With MACE-MPA-0 (machine-learned potential), we obtain for Y2Sc2CdIn11 (Cm) (close pair) a pair interaction energy E_int (negative values indicate attraction) of -0.024 eV.
With DFT-PBEsol, we obtain for the hafnium molybdenum nitride HfMo₂N₃ (P6₃22, #182) a formation energy per atom of -0.93 eV atom⁻¹.
Calculations on Mg at the Ir position (site 1 of 2) in intermetallic TaIr (Pmma, #51) (on 1 of 12 sublattice sites) with r2SCAN+D3(BJ)-ATM yield a substitution energy of 2.23 eV.
Calculations on Lu substituting for Ba in cubic BaF2 (Fm-3m) (1 in 8) with WC (remark: doubtful) yield a net spin magnetisation per cell of 0.111 Bohr magnetons and a maximum atom-resolved spin moment of 0.009 Bohr magnetons.
With DFT-r2SCAN, we obtain for neutral Sb on the In site in indium gallium antimonide InGa₃Sb₄ (Pm, #6) (relative to the pure elements, supercell of 32 atoms) (remark: doubtful) a ΔE_f of 1.64 eV.
Calculations on a (110) slab of Heusler TiFe₂Al (8.1 Å thick) with DFT-PBEsol yield an electronic density of states near the Fermi level (within about 0.2 eV) of 0.974 states/eV per atom, a degree of spin polarisation around E_F of -46.80 % and a maximum atom-resolved spin moment of 1.598 Bohr magnetons.
Calculations on Hf₂PtS₄Se₂ (P3m1, #156) with rVV10 yield a formation energy per atom of -1.19 eV atom⁻¹.
With PET-OMat-S (machine-learned potential), we obtain for Hf at the La position in barium lanthanum zinc sulfide BaLa₂ZnS₅ (I4/mcm, #140) (on 1 of 8 sublattice sites) a substitution energy of 2.88 eV.
Calculations on intermetallic Ni₂In₅Au₃Ag₂ (Imm2, #44) with DFT-PBEsol yield a calculated E_g of 0.00 eV.
Calculations on neutral Ag on the Sn site (next to 2 Ag and 5 Au) in intermetallic Au₇AgIn₆Sn₂ (Pmm2, #25) (relative to the pure elements, supercell of 32 atoms) with DFT-HSE06 (remark: doubtful: it includes the strain energy of another functional's geometry) yield a ΔE_f of 0.01 eV.
Calculations on K substituting for La (next to 2 S, 1 Sn and 3 Te) in La6Sn2Te3S (P-1) (1 in 18) with DFT-PBEsol yield an electronic density of states near the Fermi level (within about 0.4 eV) of 0.404 states/eV per atom.
Calculations on Zn at the Al position (site 2 of 2) in intermetallic TaCo₄Al₃ (I4/mmm, #139) (on 1 of 12 sublattice sites) with DFT-r2SCAN (remark: doubtful) yield a degree of spin polarisation around E_F of 29.08 % and a net spin magnetisation per cell of 9.292 Bohr magnetons.